{"formula": "BeZnSe2", "sg": "Pna21", "case": "temperature: 600 K", "xc": "r2SCAN", "50% thermal conductivity accumulation frequency [cm⁻¹]": 48, "90% thermal conductivity accumulation frequency [cm⁻¹]": 145}
{"formula": "TaGaSrO5", "sg": "C2/c", "case": "temperature: 300 K", "xc": "r2SCAN", "50% thermal conductivity accumulation frequency [cm⁻¹]": 53, "90% thermal conductivity accumulation frequency [cm⁻¹]": 255}
{"formula": "ordered Cd0.5Zn0.5Se", "sg": "P3m1", "case": "temperature: 300 K", "xc": "r²SCAN+rVV10", "50% thermal conductivity accumulation frequency [cm⁻¹]": 36, "90% thermal conductivity accumulation frequency [cm⁻¹]": 84}
{"formula": "Cu2AsO4Cl", "sg": "P21/m", "case": "temperature: 600 K", "xc": "r2SCAN", "50% thermal conductivity accumulation frequency [cm⁻¹]": 52, "90% thermal conductivity accumulation frequency [cm⁻¹]": 199}
{"formula": "SnMn2MgO6", "sg": "R3", "case": "temperature: 600 K", "xc": "r²SCAN+U", "50% thermal conductivity accumulation frequency [cm⁻¹]": 71, "90% thermal conductivity accumulation frequency [cm⁻¹]": 181}
{"formula": "AgP2", "sg": "P21/c", "case": "at 300 K", "xc": "r2SCAN", "50% thermal conductivity accumulation frequency [cm⁻¹]": 36, "90% thermal conductivity accumulation frequency [cm⁻¹]": 200}
{"formula": "ordered Hg0.5Cd0.5S", "sg": "P-4m2", "case": "temperature: 300 K", "xc": "r²SCAN+rVV10", "50% thermal conductivity accumulation frequency [cm⁻¹]": 50, "90% thermal conductivity accumulation frequency [cm⁻¹]": 114}
{"formula": "defect chalcopyrite manganese gallium selenide", "case": "temperature: 600 K", "xc": "r2SCAN", "50% thermal conductivity accumulation frequency [cm⁻¹]": 36, "90% thermal conductivity accumulation frequency [cm⁻¹]": 74}
{"formula": "zircon-type CrEuO4", "case": "temperature: 300 K", "xc": "r2SCAN", "50% thermal conductivity accumulation frequency [cm⁻¹]": 51, "90% thermal conductivity accumulation frequency [cm⁻¹]": 101}
{"formula": "Zr5Te6", "sg": "P-3m1", "case": "temperature: 300 K", "xc": "r²SCAN+rVV10", "50% thermal conductivity accumulation frequency [cm⁻¹]": 28, "90% thermal conductivity accumulation frequency [cm⁻¹]": 100}
{"formula": "BaGa2GeSe6", "sg": "P1", "case": "at 300 K", "xc": "r²SCAN+rVV10", "50% thermal conductivity accumulation frequency [cm⁻¹]": 28, "90% thermal conductivity accumulation frequency [cm⁻¹]": 106}
{"formula": "moganite (SiO2)", "sg": "C2/c", "case": "at 300 K", "xc": "r2SCAN", "50% thermal conductivity accumulation frequency [cm⁻¹]": 85, "90% thermal conductivity accumulation frequency [cm⁻¹]": 419}
{"formula": "cobalt antimony sulfide", "sg": "P213", "case": "temperature: 300 K", "xc": "r2SCAN", "50% thermal conductivity accumulation frequency [cm⁻¹]": 77, "90% thermal conductivity accumulation frequency [cm⁻¹]": 118}
{"formula": "TeSe", "sg": "P1", "case": "temperature: 600 K", "xc": "r²SCAN+rVV10", "50% thermal conductivity accumulation frequency [cm⁻¹]": 29, "90% thermal conductivity accumulation frequency [cm⁻¹]": 54}
{"formula": "Mn3PdO8", "sg": "R-3m", "case": "at 600 K", "xc": "r²SCAN+U+rVV10", "50% thermal conductivity accumulation frequency [cm⁻¹]": 117, "90% thermal conductivity accumulation frequency [cm⁻¹]": 253}
{"formula": "Ti3SeCl7", "sg": "P3", "case": "temperature: 600 K", "xc": "r²SCAN+U+rVV10", "50% thermal conductivity accumulation frequency [cm⁻¹]": 43, "90% thermal conductivity accumulation frequency [cm⁻¹]": 97}
{"formula": "Na2PtS2", "sg": "Cmc21", "case": "at 300 K", "xc": "r2SCAN", "50% thermal conductivity accumulation frequency [cm⁻¹]": 62, "90% thermal conductivity accumulation frequency [cm⁻¹]": 124}
{"formula": "Au3F8", "sg": "P21/c", "case": "temperature: 300 K", "xc": "r²SCAN+rVV10", "50% thermal conductivity accumulation frequency [cm⁻¹]": 31, "90% thermal conductivity accumulation frequency [cm⁻¹]": 88}
{"formula": "Y2AgZnAs2O2", "sg": "P-4m2", "case": "at 300 K", "xc": "r2SCAN", "50% thermal conductivity accumulation frequency [cm⁻¹]": 116, "90% thermal conductivity accumulation frequency [cm⁻¹]": 451}
{"formula": "AgCu2VSe4", "sg": "P-42m", "case": "at 300 K", "xc": "r2SCAN", "50% thermal conductivity accumulation frequency [cm⁻¹]": 25, "90% thermal conductivity accumulation frequency [cm⁻¹]": 58}
{"formula": "KZn4SbO7", "sg": "P63mc", "case": "at 300 K", "xc": "r2SCAN", "50% thermal conductivity accumulation frequency [cm⁻¹]": 67, "90% thermal conductivity accumulation frequency [cm⁻¹]": 147}
{"formula": "Ru2MgBa3O9", "sg": "P-3m1", "case": "temperature: 300 K", "xc": "r2SCAN", "50% thermal conductivity accumulation frequency [cm⁻¹]": 62, "90% thermal conductivity accumulation frequency [cm⁻¹]": 185}
{"formula": "Zn2GeF8", "sg": "C2/m", "case": "temperature: 300 K", "xc": "r2SCAN", "50% thermal conductivity accumulation frequency [cm⁻¹]": 53, "90% thermal conductivity accumulation frequency [cm⁻¹]": 186}
{"formula": "LaSb3O9", "sg": "Cmcm", "case": "temperature: 600 K", "xc": "r2SCAN", "50% thermal conductivity accumulation frequency [cm⁻¹]": 71, "90% thermal conductivity accumulation frequency [cm⁻¹]": 250}
{"formula": "GaMg2SbN4", "sg": "Pmn21", "case": "temperature: 600 K", "xc": "r2SCAN", "50% thermal conductivity accumulation frequency [cm⁻¹]": 77, "90% thermal conductivity accumulation frequency [cm⁻¹]": 212}
{"formula": "CuAl5Se8", "sg": "F-43m", "case": "at 300 K", "xc": "r2SCAN", "50% thermal conductivity accumulation frequency [cm⁻¹]": 47, "90% thermal conductivity accumulation frequency [cm⁻¹]": 122}
{"formula": "FeB-type manganese monoboride", "sg": "Pnma", "case": "temperature: 600 K", "xc": "r2SCAN", "50% thermal conductivity accumulation frequency [cm⁻¹]": 157, "90% thermal conductivity accumulation frequency [cm⁻¹]": 242}
{"formula": "W7Ti", "sg": "Im-3m", "case": "temperature: 300 K", "xc": "r2SCAN", "50% thermal conductivity accumulation frequency [cm⁻¹]": 102, "90% thermal conductivity accumulation frequency [cm⁻¹]": 165}
{"formula": "α-MnMoO4-type chromium vanadate", "case": "temperature: 300 K", "xc": "r²SCAN+U", "50% thermal conductivity accumulation frequency [cm⁻¹]": 74, "90% thermal conductivity accumulation frequency [cm⁻¹]": 218}
{"formula": "r-boron monosulfide", "case": "temperature: 600 K", "xc": "r²SCAN+rVV10", "50% thermal conductivity accumulation frequency [cm⁻¹]": 167, "90% thermal conductivity accumulation frequency [cm⁻¹]": 291}
{"formula": "Y4N2S3", "sg": "C2/m", "case": "temperature: 300 K", "xc": "r2SCAN", "50% thermal conductivity accumulation frequency [cm⁻¹]": 71, "90% thermal conductivity accumulation frequency [cm⁻¹]": 155}
{"formula": "V3OF5", "sg": "C2/m", "case": "at 300 K", "xc": "r²SCAN+U", "50% thermal conductivity accumulation frequency [cm⁻¹]": 86, "90% thermal conductivity accumulation frequency [cm⁻¹]": 208}